First-principles data

Crystal & System & Theory & Remark & Result \\
\hline
amorphous Ti$_{35}$Al$_{15}$N$_{50}$ with one added Pt atom & largest interstitial voids as initial sites, relaxed, arithmetic mean over sites & PBEsol on r2SCAN geometries & not checked against measurements; a learned potential made the glass; the glass settled further at some sites & solution energy with bulk platinum as the reference state 0.10 eV \\
[Ge(C$_{6}$H$_{5}$O$_{7}$)]− in water & trigonal pyramidal, singlet, ligand bound by 1 alcohol O and 2 carboxyl O, protonated at carboxyl O; ligand, in any protonation state: citrate & ωB97M-V/SMD//B3LYP-D4 with 12 explicit outer waters & - & sum of IAO charges on the outer-shell water molecules -0.37 e \\
the reaction ZrCl4* + AlCl2* → AlCl3* + ZrCl3* on Al-terminated D023-ZrAl3(110) & - & rev-vdW-DF2 & close to its periodic image, so may depend on the cell's size & breaking Zr-Cl bond distance at the TS 3.64 angstrom; TS Cl···Al distance (bond formation) 2.20 angstrom; magnitude of the imaginary frequency at the transition state in the rigid-slab approximation 28 cm⁻¹; net Bader charge of the adsorbate at the transition state -1.70 e; ZPE difference between transition state and initial state 0.00 eV \\
Ta at the coherent Σ3 (112)[1-10] twin STGB of W (bcc) & sitting substitutionally on W positions, solute excess counted as 8.13 solute atoms per nm² & LAK + Landauer transport & the same calculation in r2SCAN missed its lab check on pure metals' clean boundaries; the solute hardly binds there; the solute's site lies off the boundary plane; may not be converged & excess specific resistance relative to the clean boundary 0.34 fΩ m²; resistance-area product 1.44 fΩ m²; R̄ 51.4 %; G/A (Landauer) 0.3558 ×10¹⁵ S/m² \\
[Mn(CH$_{2}$N$_{5}$)$_{2}$(H$_{2}$O)$_{4}$]⁰(aq) & octahedral, sextet, ligand bound by 2 ring N; ligand, in any protonation state: 5-aminotetrazolate & ωB97M-V/SMD//B3LYP-D4 with no outer waters & - & E(HOMO) -8.709 eV; LUMO energy (may be a diffuse state) 0.643 eV; solvation energy from a continuum solvent model -201.8 kJ/mol; dipole moment 14.43 D \\
a regular Si-O bond near the interface of SiO2 on GaN(1-100) & 1.3 Å into the amorphous SiO2 from interface 1, total charge 0, reaction: among the atoms of Si-O + a free H atom, a step that forms O-H & r2SCAN + harmonic transition-state theory & one path at one site in one model; a more direct path may be much lower; only H's modes are counted; no tunnelling; not checked against measurements & forward kinetic isotope effect, k$_{H}$/k$_{D}$, at 125 °C 1.3; forward kinetic isotope effect, k$_{H}$/k$_{D}$, at 400 °C 1.4 \\
amorphous indium gallium zinc oxide with an atomic ratio of In:Ga:Zn = 5:1:6 & Zn atom (bonded to 4 O at 1.96 to 2.03 Å), defect-free, melt-quenched sample 5 & HSE06 on r2SCAN geometries & such values missed their lab check; a learned potential made the glass & C_Q(⁶⁷Zn) 16.2 MHz \\
hydroxylated α-Al$_{2}$O$_{3}$(0001) slab carrying 15.3 bridging OH groups per square nanometer of surface & C atom (in a molecule with no bond to the surface; bonded to H, 2 C and Ru; one of 5 alike) of intact adsorbed (2,4-dimethylpentadienyl)(ethylcyclopentadienyl)ruthenium, θ = 0.73 nm⁻² & PBEsol ΔSCF on r2SCAN+rVV10 geometries & not checked against measurements & core-level C 1s binding-energy shift (relative to C bonded to H, 2 C and Ru in gaseous Ru(EtCp)(dmpd), a mean over 5 such atoms) -0.89 eV \\
amorphous oxide of In and Zn in the atomic ratio 1:5 & O atom (of a hydroxyl; neighbours Zn at 2.01 Å (which has 4 O), Zn at 2.09 Å (4 O), In at 2.24 Å (5 O); H at 0.988 Å; 0.99 Å from the defect) at two interstitial H from a split H2 (charge 0; as one H on metal and a hydroxyl; the metals nearest to either H are Zn at 1.6 Å, Zn at 2.4 Å, Zn at 2.5 Å, In at 2.6 Å and In at 2.7 Å) & r2SCAN & not checked against measurements; a learned potential made the glass; includes a lasting rearrangement of the glass; with the core hole its sign may differ & ΔE$_{B}$(O 1s, initial state) with respect to the pristine-film O average 0.89 eV; initial-state O 1s core-level binding energy shift relative to the same atom in the defect-free structure 1.64 eV \\
amorphous oxide of Ga and Zn in the atomic ratio 1:1 & O atom (bonded to 3 Zn; 3.81 Å from the defect) at an O vacancy holding two H (charge +2; as one H on metal and a hydroxyl; the missing O was bonded to 2 Ga and 1 Zn; nearest metals Ga at 1.8 Å, Zn at 2.2 Å, Ga at 2.9 Å, Zn at 3.1 Å and Ga at 3.2 Å) & HSE06 on r2SCAN geometries & such values missed their lab check; a learned potential made the glass & ¹⁷O NMR quadrupolar coupling parameter C_Q 3.35 MHz \\
the gas-phase ion-pair formation e⁻ + WCl5(NMe3) → WCl5⁻ + NMe3⁺ + e⁻ & - & B2GP-PLYP-D3(BJ)//ωB97X-D3(BJ) & not checked against measurements & 0 K thermochemical threshold energy 5.66 eV \\
hydrogen-terminated Si(111) surface & reaction SnH4(g) + H* → SnH3* + H2(g) (exchange with a surface group; the molecule's Sn atom gives one of its own H atoms to the leaving group, and takes the surface's) at a surface Si atom, 1.15 nm² supercell & HSE06-D3(BJ)//r2SCAN+rVV10 with a CCSD(T) cluster correction & not checked against measurements & ΔE$_{ads}$ of the pre-reaction complex (negative when bound) -0.22 eV; energy of the separated products relative to the separated reactants -0.56 eV; energy of the adsorbed products relative to the separated reactants, prior to desorption -0.56 eV; energy change on desorption of the product molecule (adsorbed → gas) 0.00 eV \\